Simulation summary

Crystal, System, Method, Remark, ¹⁷O quadrupolar coupling constant C_Q [MHz], Electric-field-gradient (EFG) asymmetry η
non-crystalline InGaZnO4 formed by cooling at 270 kelvin per picosecond, "O atom (of a hydroxyl; neighbours Ga at 2.00 Å (which has 4 O), Zn at 2.04 Å (4 O), Zn at 2.10 Å (4 O); H at 0.983 Å; 0.98 Å from the defect) at interstitial H (charge +1; as a hydroxyl; nearest metals Ga at 2.4 Å, Zn at 2.4 Å, Zn at 2.6 Å, Zn at 2.9 Å and Zn at 3.2 Å)", LAK on r2SCAN geometries, "such values missed their lab check; a learned potential made the glass; the sign means little, as η is near 1", -5.81, 0.80